Computed values

Task: estimate the HISS result for an O vacancy with added 2 H near the interface of amorphous HfO2 on amorphous InGaZn4O7 (0.9 Å into the amorphous InGaZn4O7 from interface 2) (remark: one site in one model; one charge is only metastable; the glass itself may hold the carrier; includes a wider rearrangement of the stack; the same calculation in HSE06 missed its lab check).
Answer: Et − Ev (+2/0), a-InGaZn₄O₇ 4.09 eV

Task: estimate the r²SCAN result for an O vacancy with added H near the interface of amorphous Al2O3 on amorphous InGaZn4O7 (0.1 Å into the amorphous Al2O3 from interface 1) (remark: one site in one model; one charge is only metastable; the passivant doesn't stay bonded at the defect; a nearby site is lower; a lower state of another sort isn't counted; includes a wider rearrangement of the stack; its depth differs with its charge; the same calculation in HSE06 missed its lab check).
Answer: Et − Ev (+3/+2), a-InGaZn₄O₇ 2.70 eV